Simulation summary

crystal & symmetry & case & functional & remark & mean nearest-neighbour (NN) spacing [angstrom] & film thickness measured between the outermost atomic centers [angstrom] & closest atom–atom distance [angstrom] \\
\hline
ramsdellite MnO2 & Pnma & (100) surface, 4.5 Å film & DFT (LDA) & not the ground state & 1.783 & 3.784 & 1.782 \\
orthorhombic Ni$_2$SiGe & Pmc2$_1$ & (110)-oriented surface, 8.7 Å thick film & DFT-PBEsol & - & 2.278 & 7.752 & 2.246 \\